At the GGA-PBEsol level, cubic Y$_3$InO in Pm-3m, no. 221 shows a density of states within about 0.2 eV of the Fermi energy of 0.550 states/eV per atom, a modulus of rigidity (Hill average) of 53.25 GPa, a Young's modulus (Voigt–Reuss–Hill average) of 133.4 GPa, a single-crystal elastic constant C11 of 161.5 GPa, a single-crystal elastic constant C12 of 54.20 GPa and a single-crystal elastic constant C44 of 52.98 GPa.